crystal & space group & case & theory & net moment [μB/atom] & experiment \\
\hline
B2 CoFe & - & (001)-plane biaxial strain: -2% & DFT-PBE & 2.2 & unstrained CoFe (Pm-3m): saturation moment per atom = 2.4 μB (nearly complete atomic order) \\
NbMn2Al & Fm-3m & - & DFT-PBE & 0.5 & - \\